First-principles data

Within r²SCAN, an In atom (neighbours O at 2.05, 2.15, 2.16, 2.26, 2.26 and 2.29 Å; nearest metal Ga at 3.04 Å; 4.52 Å from the defect) at an O vacancy (charge +1; the missing O was bonded to 1 In, 1 Ga and 1 Zn; nearest metals Ga at 1.8 Å, In at 2.1 Å, Zn at 2.7 Å, Zn at 3.0 Å and Ga at 3.4 Å) in InGaZnO4 with an amorphous structure (remark: not checked against measurements; a learned potential made the glass; this method's Ga and In couplings were 30 to 70% too small in two measured radicals; the isotropic part lacks core polarization; this form is never the stable one in HSE06) is found to have a ¹¹⁵In isotropic hyperfine coupling constant of 63.4 MHz, a principal hyperfine parameter Aii of ¹¹⁵In (smallest in magnitude) of 62.9 MHz, an intermediate-magnitude principal value of the ¹¹⁵In hyperfine tensor of 63.1 MHz and a ¹¹⁵In hyperfine coupling tensor principal component (largest in magnitude) of 64.1 MHz.